Task: estimate the r²SCAN result for a (1 0 -1)-oriented surface of FeRuO4 (iron ruthenium oxide) [P2_1/c, no. 14] (2 O termination above FeRu).
Answer: μ_loc (topmost Ru atoms) 1.21 Bohr magnetons and μ_loc (topmost Fe atoms) 3.52 Bohr magnetons

Q: What does r2SCAN+U give for MnBaP2O7(0 1 0) surface [P2_1/c, no. 14] (P termination above O)?
A: The μ_loc (topmost Mn atoms) is 4.14 Bohr magnetons.

Q: What does r2SCAN+U give for the (120) surface of Fe2O3 [Pna21] (ending in O (out of Fe2O4) over half a plane of O, half a plane of Fe2O2, half a plane of Fe4O4, half a plane of Fe2O2, half a plane of O, Fe, Fe2O3 (out of Fe2O4) and O)?
A: The μ_loc (topmost Fe atoms) is 3.73 Bohr magnetons.

Q: What does r²SCAN give for a (0 1 0)-oriented surface of Eu2AuGe3 (europium gold germanide) [Fmmm, no. 69] (a half layer of Eu termination above AuGe3)?
A: The μ_loc (topmost Eu atoms) is 6.90 Bohr magnetons.

Q: What does r2SCAN+U+rVV10 give for a (0 0 1)-oriented surface of RbTiBr3 (rubidium titanium bromide) [P-1, no. 2] (RbBr termination above 2 Br)?
A: The μ_loc (topmost Ti atoms) is 1.57 Bohr magnetons.

Task: estimate the r2SCAN+U result for double perovskite barium manganese tungstate(1 1 0) surface [Fm-3m, no. 225] (2 O termination above Ba2MnWO2).
Answer: μ_loc (topmost Mn atoms) 3.95 Bohr magnetons

Task: estimate the r²SCAN result for the (11-20) surface of UPdSn [P63/mmc] (ending in UPdSn over UPdSn).
Answer: μ_loc (topmost U atoms) 2.71 Bohr magnetons

Q: What does r2SCAN+U give for the (001) surface of CaV4O9 [P4/n] (ending in Ca over 4 O and 4 V)?
A: The μ_loc (topmost V atoms) is 0.70 Bohr magnetons.

Task: estimate the r²SCAN result for a (10-10)-oriented surface of La3CoInS7 (lanthanum cobalt indium sulfide) [P6_3, no. 173] (S termination above S and La).
Answer: μ_loc (topmost Co atoms) 2.45 Bohr magnetons

Task: estimate the r2SCAN+U+rVV10 result for Mo2KO2Cl7(0 0 1) surface [C2/c, no. 15] (Cl termination above Cl).
Answer: μ_loc (topmost Mo atoms) 0.40 Bohr magnetons

Task: estimate the r2SCAN+U result for SrNiSe2O8(0001) surface [R-3, no. 148] (a half layer of Sr termination above O).
Answer: μ_loc (topmost Ni atoms) 1.73 Bohr magnetons

Task: estimate the r²SCAN result for a (1 1 0)-oriented surface of AgInCr4Se8 (silver indium chromium selenide) [F-43m, no. 216] (Cr termination above 2 Se).
Answer: μ_loc (topmost Cr atoms) 3.12 Bohr magnetons

Task: estimate the r2SCAN+U result for the (11-20) surface of CoSnO3 [R3c] (ending in O over O and O).
Answer: μ_loc (topmost Co atoms) 2.51 Bohr magnetons

Q: What does r2SCAN+U give for VSiF6(10-14) surface [R-3, no. 148] (F termination above F and VSiF2)?
A: The μ_loc (topmost V atoms) is 2.25 Bohr magnetons.

Q: What does r²SCAN give for marcasite-type nickel diselenide(0 1 0) surface [Pnnm, no. 58] (Se termination above Ni)?
A: The μ_loc (topmost Ni atoms) is 1.11 Bohr magnetons.

Q: What does r²SCAN give for the (001) surface of Sr6ScRu2O12 [C2/m] (ending in O over 2 O)?
A: The μ_loc (topmost Ru atoms) is 1.31 Bohr magnetons.

Q: What does r²SCAN give for D03-ordered CoFe3(1 1 0) surface (CoFe3 termination above CoFe3)?
A: The μ_loc (topmost Fe atoms) is 2.99 Bohr magnetons and the μ_loc (topmost Co atoms) is 1.95 Bohr magnetons.

Q: What does r²SCAN give for distrontium cuprate(0 0 1) surface [Immm, no. 71] (O termination above Sr)?
A: The μ_loc (topmost Cu atoms) is 0.44 Bohr magnetons.

Task: estimate the r²SCAN result for a (0 1 0)-oriented surface of Eu-Pd-Tl compound EuPdTl2 [Cmcm, no. 63] (Eu termination above 2 Tl).
Answer: μ_loc (topmost Eu atoms) 6.89 Bohr magnetons

Q: What does r2SCAN+U give for a (0 1 0)-oriented surface of AgMoF6 (silver molybdenum fluoride) [P-1, no. 2] (F termination above 2 F)?
A: The μ_loc (topmost Mo atoms) is 0.51 Bohr magnetons.

Q: What does r²SCAN give for full-Heusler CrRu2Ge(1 1 1) surface (a half layer of Ge termination above Ru)?
A: The μ_loc (topmost Cr atoms) is 2.36 Bohr magnetons.

Task: estimate the r²SCAN result for a (1 0 1)-oriented surface of Sr2CoN2 (strontium cobalt nitride) [I4/mmm, no. 139] (Sr termination above N).
Answer: μ_loc (topmost Co atoms) 2.05 Bohr magnetons

Q: What does r2SCAN+U give for hexagonal perovskite WCr2Ba3O9(10-12) surface (Ba (out of BaO2) termination above a half layer of Ba, 2 O (out of BaO2), Cr, 2 O, O, Ba, Cr2W2O8, Ba, O, 2 O, Cr and BaO2)?
A: The μ_loc (topmost Cr atoms) is 2.12 Bohr magnetons.

Task: estimate the r²SCAN result for tetragonal triiron boride(1 1 0) surface [I-4, no. 82] (Fe termination above Fe and FeB).
Answer: μ_loc (topmost Fe atoms) 2.80 Bohr magnetons